First-principles data

Compound; Symmetry; Functional; Result
InGa2Al3PN5; Cm, #8; PET-MAD-S 1.6 (machine-learned potential); formation enthalpy -0.75 eV per atom
ZrSSe; P3m1, #156; PBE+D3(BJ); "lattice constant a 3.686 angstrom; c-axis length 5.886 angstrom; ρ_calc 4.850 g/cm3; avg. NN distance rNN 2.598 angstrom; mean interlayer distance 5.886 angstrom"